Computed values

- vacancy-compensated Al-doped ZrO₂ in the antipolar Pbca structure, 6.25% Al on cation sites, 1.56% V_O on O sites, clamped to the polar phase's (001) plane at +1% biaxial strain, in its own lowest orientation, one quasi-random Zr30Al2O63 cell: LDA (remark: not checked against measurements) shortest edge of the pseudocubic cell 4.935 Å, middle edge of the pseudocubic cell 5.050 Å, longest edge of the pseudocubic cell 5.242 Å
- macedonite (O₃PbTi), zirconium dopant on a titanium site, with the pure elements as reservoirs: rev-vdW-DF2 with HSE06 band edges (remark: not checked against measurements) formation energy with Fermi level in mid gap -0.52 eV, most stable charge with Fermi level in mid gap 0.00 e
- amorphous mixed oxide of indium, gallium and zinc in the atomic proportions 1:1:4, O atom (bonded to 1 In and 2 Zn; to 1 In and 3 Zn without the defect; 3.76 Å from the defect) at interstitial H (charge +1; as a hydroxyl; nearest metals Zn at 2.5 Å, In at 2.6 Å, Ga at 2.7 Å, In at 2.8 Å and Zn at 2.9 Å): LAK on r2SCAN geometries (remark: such values missed their lab check; a learned potential made the glass) quadrupole coupling C_Q of ¹⁷O 5.11 MHz
- B₂CoMo₂ (space group Immm), averaged over orientations, single crystal with fully diffuse surfaces: r2SCAN + a Boltzmann size-effect model (remark: not checked against measurements; its bulk resistivity comes from a calculation that missed its lab check) thin-film resistivity at 295 K (5 nm thick) 31.8 μΩ cm, thin-film resistivity at 295 K (10 nm thick) 26.3 μΩ cm, thin-film resistivity at 295 K (20 nm thick) 23.5 μΩ cm, thin-film resistivity at 295 K (50 nm thick) 22.0 μΩ cm
- gaseous IrCp(PF3), name: (cyclopentadienyl)(trifluorophosphine)iridium: ωB97M-V without VV10//ωB97X-D3(BJ) (remark: a ground state's spin is unsure) dipole moment 3.15 D
- amorphous InGaZnO₄ generated with a cooling rate of 3 K/ps, H atom (neighbours Ga at 1.61 Å (which has 3 O), Zn at 1.88 Å (3 O); nearest O at 2.70 and 2.78 Å) at an O vacancy holding one H (charge -1; as H on metal; the missing O was bonded to 1 Ga and 2 Zn; nearest metals Ga at 1.8 Å, Zn at 2.0 Å, Zn at 2.7 Å, Ga at 3.0 Å and Ga at 3.3 Å): LAK on r2SCAN geometries (remark: such values missed their lab check, which had only other elements; a learned potential made the glass; metals trap two of the electrons, and in HSE06 such forms are almost never as stable as charge +1; includes a lasting rearrangement of the glass) quadrupole coupling C_Q of ²H 0.060 MHz, field-gradient asymmetry η 0.39
- perovskite-type SrTiO₃ with 2 Al on the Ti sublattice and 1 vacancy on the O sublattice per 8 formula units, lowest arrangement found, stress-free, space group Amm2, pseudocubic axes a ≤ b ≤ c: LDA (remark: the same calculation in PBEsol on the r2SCAN+rVV10 structure missed its lab check) optical permittivity along a 5.54, optical permittivity along b 5.54, optical permittivity along c 5.63
- gallium zinc oxide (amorphous, 5 Ga per 1 Zn), Zn atom (neighbours O at 1.90, 1.94, 1.97 and 1.98 Å; nearest metal Zn at 2.81 Å), defect-free, quenched sample 1: r2SCAN (remark: not checked against measurements; a learned potential made the glass) initial-state Zn 1s binding-energy shift (relative to its element's mean in the defect-free film) -0.48 eV
- gas-phase electron-impact dissociative ionization GeS + e⁻ → Ge⁺ + S + 2e⁻: B2GP-PLYP-D3(BJ)//ωB97X-D3(BJ) (remark: not checked against measurements) thermochemical threshold energy at 0 K 13.33 eV
- tetragonal polymorph of HfO₂ (P42/nmc) with 3.12% of its cation sites taken by Sc and 3.12% by Ta, stress-free, one quasi-random Hf30ScTaO64 cell: HSE06 on r2SCAN+rVV10 geometries (remark: not checked against measurements) highest filled level relative to the polar Pca21 phase's (aligned at the anions) -0.16 eV, lowest empty level relative to the polar Pca21 phase's (aligned at the anions) 0.12 eV
- Ru (space group P6₃/mmc), In solute atom at an Ru lattice site near the I1 SF on (0001): PBEsol on r2SCAN geometries (remark: not checked against measurements; the reference site may not be converged) segregation energy (on the site nearest the fault plane, negative if bound) -0.526 eV
- gaseous Hf(NEtMe)2, name: bis(ethylmethylamido)hafnium: binary-encounter-Bethe (BEB) theory on Hartree-Fock orbitals with an ωB97M-V threshold (remark: not checked against measurements; Hartree-Fock's electronic state may differ from DFT's) electron-impact ionization rate coefficient (Maxwellian electrons, kT = 2 eV) 3e-15 m³/s, electron-impact ionization rate coefficient (Maxwellian electrons, kT = 3 eV) 1.3e-14 m³/s, electron-impact ionization rate coefficient (Maxwellian electrons, kT = 5 eV) 5.3e-14 m³/s, electron-impact ionization rate coefficient (Maxwellian electrons, kT = 10 eV) 2.1e-13 m³/s